{"formula": "reaction C2* → 2 C* on η2-CuAl(001)", "xc": "non-spin-polarized r²SCAN+rVV10//rev-vdW-DF2 in VASP", "remark": "the same calculation in rev-vdW-DF2 missed its lab check; these minima needn't be the lowest", "Ea,fwd (from the adjacent pre-TS minimum) [eV]": 2.738, "reverse activation barrier from the local minimum immediately after the transition state [eV]": 1.973}
{"formula": "surface reaction SiCl3I(a) → SiCl3(a) + I(a) over NiSi(010)", "xc": "non-spin-polarized r²SCAN+rVV10//rev-vdW-DF2 in VASP", "remark": "the same calculation in rev-vdW-DF2 missed its lab check; these minima needn't be the lowest", "Ea,fwd (from the adjacent pre-TS minimum) [eV]": 0.325, "reverse activation barrier from the local minimum immediately after the transition state [eV]": 1.825}
{"formula": "surface reaction RuCl(CO)2(a) → Ru(CO)2(a) + Cl(a) over RuAl(110)", "xc": "non-spin-polarized r²SCAN+rVV10//rev-vdW-DF2 in VASP", "remark": "the same calculation in rev-vdW-DF2 missed its lab check; these minima needn't be the lowest", "Ea,fwd (from the adjacent pre-TS minimum) [eV]": 0.240, "reverse activation barrier from the local minimum immediately after the transition state [eV]": 0.496}
{"formula": "surface reaction Al(C2H5)F(a) → Al(C2H5)(a) + F(a) over Ni2Al3(10-11)", "xc": "non-spin-polarized r²SCAN+rVV10//rev-vdW-DF2 in VASP", "remark": "the same calculation in rev-vdW-DF2 missed its lab check; these minima needn't be the lowest", "Ea,fwd (from the adjacent pre-TS minimum) [eV]": 0.204, "reverse activation barrier from the local minimum immediately after the transition state [eV]": 0.015}